Simulation summary

α-cristobalite SiO2(101) with a single-silanol density of 4.9 nm⁻², band of the symmetric O-H stretch of hydrogen-bonded OH2 bonded to La (one mode per cell) at the reacting site before the step La-O-H* + HfCl4 → La-O-HfCl3* + HCl (earlier: LaCp3 binds at O-H and loses Cp as CpH, then H2O replaces the grafted group's Cp with OH, releasing CpH (twice)), A_cell = 1.6 nm²; r2SCAN+rVV10 (remark: such values missed their lab check in r2SCAN+rVV10; other bonds also changed, which the equation doesn't show; rough for a hydrogen-bonded group); anharmonic frequency (Morse estimate) 3395 1/cm
amorphous InGaZnO4 with 6.9 OH per nm², band of the O-H stretch of hydrogen-bonded OH bonded to two Zn (one mode per cell) at the reacting site before the step O-SiH2(NEt2)* + H2O → O-SiH2(OH)* + HNEt2 (earlier: SiH2(NEt2)2 binds at O-H and loses NEt2 as HNEt2), 1.2 nm² cell; r2SCAN+rVV10 (remark: such values missed their lab check in r2SCAN+rVV10; one small patch, and a learned potential made the glass; rough for a hydrogen-bonded group); anharmonic frequency (Morse estimate) 3451 1/cm
hydroxylated h-La2O3(0001) (10.0 OH nm⁻²), band of the O-H stretch of hydrogen-bonded OH bonded to Hf and two La (one mode per cell) at the reacting site after the step O-H* + HfCl4 → O-HfCl3* + HCl, A_cell = 1.2 nm²; r2SCAN+rVV10 (remark: such values missed their lab check in r2SCAN+rVV10; one of several forms of this termination; the product may have lower forms; rough for a hydrogen-bonded group); anharmonic frequency (Morse estimate) 3403 1/cm
β-Si3N4(0001) covered with NH2 (6.0 nm⁻²) and NH (6.0 nm⁻²), band of the symmetric N-H stretch of weakly hydrogen-bonded NH2 bonded to Si (2 modes per cell) at the reacting site after the step Ru(dmbd)(CO)3 → Ru(dmbd)(CO)2* + CO (dmbd = 2,3-dimethylbutadiene), A_cell = 1.5 nm²; r2SCAN+rVV10 (remark: such values missed their lab check in r2SCAN+rVV10; the product may have lower forms; rough for a hydrogen-bonded group); anharmonic frequency (Morse estimate) 3357 1/cm
4H-SiC(0001), with one OH on each top Si atom, band of the O-H stretch of weakly hydrogen-bonded OH bonded to Si (3 modes per cell) at the reacting site after the step O-H* + HfCl4 → O-HfCl3* + HCl, 1.0 nm² cell; r2SCAN+rVV10 (remark: an idealized termination; the product may have lower forms; rough for a hydrogen-bonded group); anharmonic frequency (Morse estimate) 3495 1/cm
(NH2 + H)/GaN(10-10) at full coverage (one NH2 atop each surface Ga, one H atop each surface N), band of the N-H stretch of weakly hydrogen-bonded NH bonded to three Ga (one mode per cell) at the reacting site after the step N-H* + HfCl4 → N-HfCl3* + HCl, A_cell = 1.0 nm²; r2SCAN+rVV10 (remark: the product may have lower forms; rough for a hydrogen-bonded group); anharmonic frequency (Morse estimate) 3179 1/cm
hydroxylated (1-102) face of α-Al2O3 with 4.1 singly coordinated and 4.1 multiply coordinated OH groups per nm², band of the O-H stretch of hydrogen-bonded OH bonded to three Al (the higher in wavenumber of 2 such; one mode per cell) at the reacting site after the step O-H* + HfCl4 → O-HfCl3* + HCl, A_cell = 1.2 nm²; r2SCAN+rVV10 (remark: such values missed their lab check in r2SCAN+rVV10; the product may have lower forms; rough for a hydrogen-bonded group); anharmonic frequency (Morse estimate) 2407 1/cm